Simulation summary

TiTc₂Si (space group Fm-3m) was studied in r²SCAN, where its density equals 8.22 g/cm^3, its formation energy with respect to competing phases equals 110 meV/atom, its energy of cohesion equals 6.06 eV atom⁻¹ and its electronic density of states at the Fermi level N(EF) equals 0.95 per eV per atom.

Within r2SCAN+rVV10, Zn₅P₂Se₂ (space group P-4m2) is found to have a density of 5.09 g/cm^3, a formation energy with respect to competing phases of 37 meV/atom and an energy of cohesion of 2.80 eV atom⁻¹.

Within r2SCAN+rVV10, KTaAs₂ (space group I-4m2) (non-spin-polarized) is found to have a density of 5.60 g/cm^3, an energy of cohesion of 4.16 eV atom⁻¹ and an electronic density of states at the Fermi level N(EF) of 0.141 per eV per atom.

Within HSE06, Zn₇PbGe₈As₁₆ (space group P1) is found to have a density of 5.38 g/cm^3 and a formation energy with respect to competing phases of 51 meV/atom.

CuGeAsTe (space group P2/m) was studied in r2SCAN+rVV10, where its density equals 5.90 g/cm^3, its formation energy with respect to competing phases equals 85 meV/atom, its energy of cohesion equals 3.44 eV atom⁻¹ and its electronic density of states at the Fermi level N(EF) equals 0.32 per eV per atom.

Hf3O3N2 (space group Cmc21) was studied in r²SCAN, where its density equals 9.15 g/cm^3, its formation energy with respect to competing phases equals -18 meV/atom and its energy of cohesion equals 7.64 eV atom⁻¹.

Within r²SCAN, Pd8Zr27N24 (space group R32) is found to have a density of 7.90 g/cm^3, a formation energy with respect to competing phases of 80 meV/atom, an energy of cohesion of 6.77 eV atom⁻¹ and an electronic density of states at the Fermi level N(EF) of 0.23 per eV per atom.

stannite-type Cu₂HgSnTe₄ was studied in r²SCAN, where its density equals 6.56 g/cm^3, its formation energy with respect to competing phases equals 0 meV/atom, its energy of cohesion equals 2.76 eV atom⁻¹ and its electronic density of states at the Fermi level N(EF) equals 0.03 per eV per atom. Experimentally, it has a density of 6.76 g/cm³ (stannite, 300 K, X-ray).

Within r²SCAN, Sc₂Sn₃Br₁₂ (space group P2₁/m) is found to have a density of 3.96 g/cm^3, a formation energy with respect to competing phases of 27 meV/atom and an energy of cohesion of 3.33 eV atom⁻¹.

Within r²SCAN, BaTa8Se5 (space group Cmmm) is found to have a density of 10.96 g/cm^3, a formation energy with respect to competing phases of 60 meV/atom, an energy of cohesion of 6.33 eV atom⁻¹ and an electronic density of states at the Fermi level N(EF) of 0.55 per eV per atom.

Li4IrPtGa2 (space group R3m) was studied in r²SCAN, where its density equals 8.62 g/cm^3, its energy of cohesion equals 3.67 eV atom⁻¹ and its electronic density of states at the Fermi level N(EF) equals 0.277 per eV per atom.

Sr₂NiPdB₂N₂ (space group Pccm) was studied in r²SCAN, where its density equals 5.80 g/cm^3, its formation energy with respect to competing phases equals 39 meV/atom, its energy of cohesion equals 5.19 eV atom⁻¹ and its electronic density of states at the Fermi level N(EF) equals 0.09 per eV per atom.

TaPtAl (space group F-43m) was studied in r²SCAN, where its density equals 12.18 g/cm^3, its formation energy with respect to competing phases equals 26 meV/atom and its energy of cohesion equals 6.52 eV atom⁻¹.

Within r²SCAN, InGaTe2 (space group Pbca) is found to have a density of 5.27 g/cm^3, a formation energy with respect to competing phases of 12 meV/atom and an energy of cohesion of 2.90 eV atom⁻¹.

Within r²SCAN, CaSc₈SiS₁₀ (space group P-1) is found to have a density of 3.04 g/cm^3, a formation energy with respect to competing phases of 31 meV/atom, an energy of cohesion of 5.51 eV atom⁻¹ and an electronic density of states at the Fermi level N(EF) of 0.25 per eV per atom.

Within r2SCAN+rVV10, CsRbAuTl2In4 (space group I4mm) is found to have a density of 7.41 g/cm^3, a formation energy with respect to competing phases of 27 meV/atom, an energy of cohesion of 2.53 eV atom⁻¹ and an electronic density of states at the Fermi level N(EF) of 0.36 per eV per atom.

Ti₂V₃CrB₂C₄ (space group Amm2) was studied in PBEsol, where its density equals 5.64 g/cm^3, its formation energy with respect to competing phases equals 44 meV/atom and its electronic density of states at the Fermi level N(EF) equals 0.49 per eV per atom.

Within vdW-DF-cx, Ga₂Se₅ (space group C2/m) is found to have a density of 5.23 g/cm^3 and a formation energy with respect to competing phases of 12 meV/atom.

Hf9Hg5C8 (space group P-3m1) was studied in r²SCAN, where its density equals 12.87 g/cm^3, its formation energy with respect to competing phases equals 14 meV/atom, its energy of cohesion equals 6.29 eV atom⁻¹ and its electronic density of states at the Fermi level N(EF) equals 0.27 per eV per atom.

orthorhombic yttrium(III) fluoride (space group Pnma) was studied in r²SCAN, where its density equals 5.06 g/cm^3, its formation energy with respect to competing phases equals -1051 meV/atom and its energy of cohesion equals 6.18 eV atom⁻¹. As measured, it has a density of 5.069 g/cm³ and a cohesive energy of 6.14 eV per atom (heats of formation).

Within PBEsol, KPt₄CdB₂ (space group I-42m) is found to have a density of 10.07 g/cm^3, a formation energy with respect to competing phases of 101 meV/atom and an electronic density of states at the Fermi level N(EF) of 0.44 per eV per atom.

RuIr₂Sn₇ (space group I4/mmm) was studied in r²SCAN, where its density equals 10.49 g/cm^3, its formation energy with respect to competing phases equals -7 meV/atom, its energy of cohesion equals 4.58 eV atom⁻¹ and its electronic density of states at the Fermi level N(EF) equals 0.30 per eV per atom.

Cd₆Zn(SH)S₆Cl (space group Pm) was studied in r2SCAN+rVV10, where its density equals 4.42 g/cm^3, its formation energy with respect to competing phases equals 27 meV/atom and its energy of cohesion equals 2.97 eV atom⁻¹.

LaTaNi2Si2 (space group P63/mmc) was studied in r²SCAN, where its density equals 8.09 g/cm^3, its formation energy with respect to competing phases equals 6 meV/atom, its energy of cohesion equals 5.82 eV atom⁻¹ and its electronic density of states at the Fermi level N(EF) equals 0.33 per eV per atom.

TiTaW3Cd (space group P4/nmm) was studied in PBEsol, where its density equals 14.76 g/cm^3, its formation energy with respect to competing phases equals 31 meV/atom and its electronic density of states at the Fermi level N(EF) equals 0.55 per eV per atom.

NbMo₃O₁₁ (space group Cm) was studied in r2SCAN+rVV10, where its density equals 4.48 g/cm^3, its formation energy with respect to competing phases equals 24 meV/atom, its energy of cohesion equals 6.02 eV atom⁻¹ and its electronic density of states at the Fermi level N(EF) equals 0.17 per eV per atom.

Within r2SCAN+rVV10, AgCuCdGeSe₄ (space group I-4) is found to have a density of 5.75 g/cm^3, a formation energy with respect to competing phases of 13 meV/atom and an energy of cohesion of 3.31 eV atom⁻¹.

V2O5·3H2O (space group C2) was studied in r2SCAN+rVV10, where its density equals 2.37 g/cm^3, its formation energy with respect to competing phases equals 24 meV/atom and its energy of cohesion equals 4.59 eV atom⁻¹. Measurements on V2O5(H2O)3 (navajoite) find a density of 2.56 g/cm³.

Ti₄W₆O₂₅ (space group Cmc2₁) was studied in r2SCAN+U, where its density equals 4.73 g/cm^3 and its formation energy with respect to competing phases equals 63 meV/atom.

MgHf₅TiTaN₁₀ (space group Cm) was studied in r²SCAN, where its density equals 10.15 g/cm^3, its formation energy with respect to competing phases equals 56 meV/atom, its energy of cohesion equals 6.92 eV atom⁻¹ and its electronic density of states at the Fermi level N(EF) equals 0.07 per eV per atom.

Within r²SCAN, NaGa7Hf2N10 (space group P3m1) is found to have a density of 7.08 g/cm^3 and an energy of cohesion of 5.00 eV atom⁻¹.

AgAsO₃ (space group Pnn2) was studied in r²SCAN, where its density equals 6.80 g/cm^3, its formation energy with respect to competing phases equals 41 meV/atom and its energy of cohesion equals 3.77 eV atom⁻¹.